Computed values

compound; symmetry; system; functional; workfunction [eV]
Pd4Cu5; I4/mmm, tetragonal; (100) face, 8.0 Å film; DFT-PBEsol; 4.72
NbRu3; P6_3/mmc, hexagonal; (0001) face, 6.5 Å film; rMS-RPBEl; 4.39
NbMo2Al8; C2/m, monoclinic; (100) face, 13.6 Å film; MVS; 3.82
Mg4Rh2Ag3; P-3m1, trigonal; (0001) face, 8.4 Å film; DFT-PBEsol; 4.22
Sr2PdCuAs2; P-6m2; (11-20) surface, 4.2 Å film; DFT-PBEsol; 3.77
LaScPt2Ge2; P-3m1; (10-10) surface, 15.1 Å film; DFT (r2SCAN); 4.71
BaPdSn3; -; thin (100)-oriented layer, about 10 Å thick, with Ni for the outermost Pd; HISS+SOC; 3.86
MnCoPtGa; F-43m, cubic; (110) face, 8.4 Å film; DFT (r2SCAN); 4.70
AgCuNiSn; R-3m, rhombohedral; (10-10) face, 6.3 Å film; DFT-PBEsol; 4.56
Zr2Pt2GaSb; I-42d, tetragonal; (110) face, 4.4 Å film; DFT-PBEsol; 3.97
BaAg2Al2; I4/mmm, tetragonal; (100) face, 6.7 Å film; DFT (LDA); 2.82
Rh2Co3; R-3m, rhombohedral; (10-11) face, 4.5 Å film; DFT (r2SCAN); 4.65